DFT results

| Formula | Space group | System | Theory | Result |
|---|---|---|---|---|
| TiMoSSe$_2$Te | Pm, #6 | 1 + 1 superlattice | r2SCAN+D3(BJ) | mean nearest-neighbour (NN) distance of molybdenum for a coordination number of 6 2.537 angstrom; mean nearest-neighbour (NN) distance of titanium for a coordination number of 6 2.590 angstrom |
| Mo$_2$W$_2$SeTe$_7$ | Pm, #6 | 2 + 2 superlattice | rev-vdW-DF2 | mean nearest-neighbour (NN) distance of molybdenum for a coordination number of 6 2.708 angstrom; mean nearest-neighbour (NN) distance of tungsten for a coordination number of 6 2.714 angstrom |